{"formula": "SrCa2Mg6N6", "sg": "P-31m", "xc": "PET-OMAD-S (machine-learned potential)", "transverse elastic wave velocity in the polycrystal [km/s]": 4.946, "Debye characteristic temperature from elastic data [K]": 683.3}